First-principles data

O vacancy with added H and F near the interface of amorphous Al$_{2}$O$_{3}$ on amorphous InGaZnO$_{4}$, 5.1 Å deep in a-Al$_{2}$O$_{3}$, measured from interface 1; HSE06 hybrid DFT (remark: one site in one model; a nearby site is lower; a lower state of another sort isn't counted; a lower structure may be missing; not checked against measurements); binding energy (positive if bound) relative to free H and F atoms, charge +2 before and after: 8.85 eV; E$_{bind}$ (free H and F atom reference, >0 = bound), E$_{F}$ = E$_{VBM}$ of amorphous InGaZnO$_{4}$: 8.85 eV; H+F co-passivation binding energy relative to one free atom of each (positive if bound), Fermi level at the center of the amorphous InGaZnO$_{4}$ bandgap: 8.85 eV; E$_{b}$(H + F), free-atom reference, positive if bound, E$_{F}$ at E$_{C}$(amorphous InGaZnO$_{4}$): 8.85 eV
an O vacancy with added H and F near the interface of amorphous SiO2 on amorphous InGaZnO4, 1.2 Å into the amorphous InGaZnO4 from interface 2; r2SCAN meta-GGA (remark: one site in one model; includes a wider rearrangement of the stack; a lower structure may be missing; not checked against measurements); binding energy (positive if bound) relative to free H and F atoms, charge +2 before and after: 8.56 eV; E$_{bind}$ (free H and F atom reference, >0 = bound), E$_{F}$ = E$_{VBM}$ of amorphous InGaZnO$_{4}$: 8.56 eV; H+F co-passivation binding energy relative to one free atom of each (positive if bound), Fermi level at the center of the amorphous InGaZnO$_{4}$ bandgap: 8.56 eV